DFT results

HSE06 run on Hf3Co2NiSi3 in P3m1, (11-20) surface, 5.9 Å film finished: calculated Eg = 0.00 eV
r²SCAN run on Ga4PAs2Sb in P-4m2, nitrogen substitutional on arsenic (N_{As}), 1 out of 8 finished: lattice parameter a = 4.013 Å, unit cell dimension c = 11.24 Å, average bond length at the dopant site (4 nearest neighbors) = 2.070 Å, change in average atomic volume = -4.057 %
HSE06 run on Lu4Te3SO3 in C2 (remark: doubtful: the k-mesh, or the interpolation on it, may be too coarse) finished: strong-absorption onset (α = 10 μm⁻¹) = 1.322 eV, R at 589 nm = 24.73 %, refractive index at 589 nm = 1.502, optical constant k at λ = 589 nm = 1.312
HSE06 run on rhombohedral KNbO3 in R3m (remark: doubtful) finished: mh* (harmonic average over directions) = 1.637 m_0